According to HSE06 hybrid DFT, Ag on Si's site in 3C-SiC (F-43m) (3C polytype, charge +1, spin 1, about C3v symmetry, nucleus: C with 3 Si at 1.88 Å and 1 Ag at 2.13 Å, 3.45 Å from the atom with the most spin) has a ¹³C hyperfine tensor eigenvalue with the smallest absolute value of 2.51 MHz, an intermediate-magnitude principal value of the ¹³C hyperfine tensor of 2.51 MHz, a ¹³C hyperfine principal value A$_{zz}$ (largest in magnitude) of -9.22 MHz and a core-polarization contribution to the ¹³C isotropic hyperfine coupling constant of 2.30 MHz.
According to HSE06 hybrid DFT, the point defect $\mathrm{Sb_{C}}$ in diamond (C) (charge 0, spin 1/2, about C3v symmetry, nucleus: C with 4 C at 1.54 to 1.55 Å, 4.37 Å from the atom with the most spin, mean of 3 alike) (remark: the cell is far too small for this state) has a ¹³C hyperfine tensor eigenvalue with the smallest absolute value of 26.7 MHz, an intermediate-magnitude principal value of the ¹³C hyperfine tensor of 26.8 MHz, a ¹³C hyperfine principal value A$_{zz}$ (largest in magnitude) of 27.0 MHz and a core-polarization contribution to the ¹³C isotropic hyperfine coupling constant of 0.78 MHz.